hexagonal Sn3BN3 in P63/m, (10-11) surface plane
functional: r²SCAN
surface energy: 0.42 J/m²

orthorhombic AlInMgS4 in Pnma, (211) surface plane
functional: r2SCAN+rVV10
surface energy: 0.75 J/m²

KWO3 in Pn-3, (100) surface
functional: r2SCAN+rVV10
remark: may be polar
surface energy: 0.98 J/m²

MgInTe2 in R-3m, (0001) surface
functional: r2SCAN+rVV10
surface energy: 0.11 J/m²